Calculated properties

When ZnO (F-43m) is calculated with HSE06's gap, shifted by Allen-Heine-Cardona theory (r2SCAN) and a learned potential's expansion (of a structure that only it relaxed), the band gap at 300 K, with r2SCAN's phonons is 2.15 eV.
We ran HSE06's gap, shifted by Allen-Heine-Cardona theory (r2SCAN) and a learned potential's expansion (of a structure that only it relaxed) on AgZn6AlTe2S6 (Cm) and found that its band gap at 300 K, with r2SCAN's phonons is 2.59 eV.
When Ba3(AsO4)2 (R-3m) is calculated with HSE06's gap, shifted by Allen-Heine-Cardona theory (r2SCAN) and a learned potential's expansion (of a structure that only it relaxed), the band gap at 300 K, with r2SCAN's phonons is 5.21 eV.
When vaterite-type YBO3 (C2/c) is calculated with HSE06's gap, shifted by Allen-Heine-Cardona theory (r2SCAN) and a learned potential's expansion (of a structure that only it relaxed), the band gap at 300 K, with r2SCAN's phonons is 6.33 eV.